DFT results

| Crystal | Case | Method | Remark | Log10 of the backward rate constant in s⁻¹ (300 °C, per site at unit coverages) |
|---|---|---|---|---|
| H$_2$* splitting into 2 H* on Ir(211) precovered with 2.2 hfac per nm² | 1.82 nm² cell, hfac: hexafluoroacetylacetonate | harmonic transition-state theory on rev-vdW-DF2 | this method missed its lab check on clean surfaces' barriers; the saddle is mainly another motion than the bond's breaking | 6.2 |